First-principles data

Task: estimate the r²SCAN+U+rVV10 result for CaCr2F12 [#2].
Answer: magnetisation 0.12 T

Task: estimate the DFT-r2SCAN result for Ce3Ta2N6 [#139].
Answer: magnetisation 0.22 T and spin polarisation at Fermi level 59 %